LuPd2Ga2 in I4/mmm by r²SCAN => E_form -0.76 eV per atom